{"formula": "PdAl₄Si(112̄0) surface", "sg": "R3̄m", "case": "t_film = 8.5 Å", "xc": "PBEsol", "theoretical band gap [eV]": 0.00}
{"formula": "SnPtO4", "sg": "Cmmm", "case": "(100) surface, 9.8 Å film", "xc": "PBEsol", "surface energy [J/m2]": 1.55}